At the LAK + Landauer transport level, Si at the Σ5 (310)[001] symmetric tilt grain boundary in bcc W (interstitial, 3.15 solute atoms per nm²) (remark: the same calculation in r2SCAN missed its lab check on pure metals' clean boundaries; the solute changed the boundary's structure; the functionals differ widely on the added resistance; may not be converged) shows a solute contribution to the specific grain boundary resistance of -0.13 fΩ m², a resistance-area product of 1.15 fΩ m², an average electron reflection coefficient of 46.9 % and a Landauer G/A of 0.4070 ×10¹⁵ S/m².

At the r2SCAN + Landauer transport level, the Σ7 (321) symmetric tilt boundary about [1̄11] in CsCl-type NiAl with phosphorus in place of nickel (solute coverage of 3.26 nm⁻²) (remark: this method missed its lab check on pure metals' clean boundaries; the solute changed the boundary's structure; may not be converged) shows a solute contribution to the specific grain boundary resistance of 0.492 fΩ m², a resistance-area product of 1.23 fΩ m², an average electron reflection coefficient of 56.3 % and a Landauer G/A of 0.4570 ×10¹⁵ S/m².

At the PBEsol + Landauer transport level, Co substituting for Ti at the (101) twin boundary in C54 TiSi₂ (1.24 at./nm² of solute, a < b < c) (remark: the same calculation in r2SCAN missed its lab check on pure metals' clean boundaries; may not be converged) shows a solute contribution to the specific grain boundary resistance of 0.662 fΩ m², a resistance-area product of 1.63 fΩ m², an average electron reflection coefficient of 51.2 % and a Landauer G/A of 0.3137 ×10¹⁵ S/m².

At the PBEsol + Landauer transport level, Ag at the Σ3(112)[11̄0] symmetric tilt GB in fcc Rh (substitutional at Rh site, 2.83 solute atoms/nm²) (remark: the same calculation in r2SCAN missed its lab check on pure metals' clean boundaries; may not be converged) shows a solute contribution to the specific grain boundary resistance of 0.069 fΩ m², a resistance-area product of 0.454 fΩ m², an average electron reflection coefficient of 51.1 % and a Landauer G/A of 1.125 ×10¹⁵ S/m².